* C3 Sn1 Ta1 Y1 Zr2 in P6_3mc, No. 186: r2SCAN ρ 8.07 g/cm³, atomisation energy per atom 7.02 eV per atom, DOS at EF 0.287 per eV per atom
* Ge4 Zr5 in Pnma, No. 62: r2SCAN ρ 7.11 g/cm³, energy relative to the most stable decomposition products -35 meV atom⁻¹, atomisation energy per atom 5.81 eV per atom, DOS at EF 0.40 per eV per atom
* Ge6 Lu2 Ni1 in C2/m, No. 12: BEEF-vdW ρ 8.23 g/cm³, energy relative to the most stable decomposition products -8 meV atom⁻¹, DOS at EF 0.26 per eV per atom
* Nb2O5 (niobium pentoxide) in I-4, No. 82: r2SCAN ρ 4.59 g/cm³, energy relative to the most stable decomposition products 6 meV atom⁻¹, atomisation energy per atom 6.75 eV per atom [measured: Nb2O5 (phase not stated): density = 4.47 g/cm³, cohesive energy = 6.79 eV per atom]
* Ge1 Mo2 N1 in P6_3/mmc, No. 194: r2SCAN ρ 9.01 g/cm³, energy relative to the most stable decomposition products 302 meV atom⁻¹, atomisation energy per atom 5.03 eV per atom, DOS at EF 0.79 per eV per atom
* Ag1 Ca4 Te5 in I4/m, No. 87: r2SCAN ρ 4.81 g/cm³, energy relative to the most stable decomposition products 99 meV atom⁻¹, atomisation energy per atom 3.71 eV per atom, DOS at EF 0.57 per eV per atom
* ScAlO3 (scandium aluminate) in R-3, No. 148: r2SCAN ρ 3.97 g/cm³, atomisation energy per atom 6.74 eV per atom [measured: ScAlO3 (perovskite, Pnma): density = 4.28 g/cm³]
* Ac1 In1 La4 Ni2 Pd2 in Pmmm, No. 47: r2SCAN ρ 7.68 g/cm³, energy relative to the most stable decomposition products 62 meV atom⁻¹, atomisation energy per atom 4.43 eV per atom, DOS at EF 0.81 per eV per atom
* W2B (ditungsten boride) in I4/mcm, No. 140: r2SCAN ρ 17.09 g/cm³, energy relative to the most stable decomposition products -13 meV atom⁻¹, atomisation energy per atom 7.64 eV per atom, DOS at EF 0.54 per eV per atom [measured: density = 17.09 g/cm³]
* FePd2Au2 in I4/mmm: r2SCAN ρ 14.10 g/cm³, energy relative to the most stable decomposition products 3 meV atom⁻¹, atomisation energy per atom 4.05 eV per atom, DOS at EF 0.40 per eV per atom
* Cu2 Mg1 Na2 Te4 Zn1 in Pm, No. 6: r2SCAN ρ 4.85 g/cm³, energy relative to the most stable decomposition products 37 meV atom⁻¹, atomisation energy per atom 2.88 eV per atom
* Ga1 Ru3 Sc4 in Im-3m, No. 229: r2SCAN ρ 6.83 g/cm³, energy relative to the most stable decomposition products 44 meV atom⁻¹, atomisation energy per atom 5.35 eV per atom, DOS at EF 0.56 per eV per atom
* tetragonal tungsten bronze Ba3Ta5O15: r2SCAN ρ 8.13 g/cm³, energy relative to the most stable decomposition products -5 meV atom⁻¹, atomisation energy per atom 7.11 eV per atom, DOS at EF 0.10 per eV per atom
* Cd10 F4 O4 P2 S9 in P-4, No. 81: r²SCAN+rVV10 ρ 4.52 g/cm³, energy relative to the most stable decomposition products 41 meV atom⁻¹, atomisation energy per atom 3.57 eV per atom
* F2 La2 P1 in P-3m1, No. 164: PBEsol ρ 5.71 g/cm³, energy relative to the most stable decomposition products 14 meV atom⁻¹, DOS at EF 0.43 per eV per atom
* Ge1 Hf1 in Fm-3m, No. 225: r2SCAN ρ 10.50 g/cm³, energy relative to the most stable decomposition products 6 meV atom⁻¹, atomisation energy per atom 5.81 eV per atom, DOS at EF 0.21 per eV per atom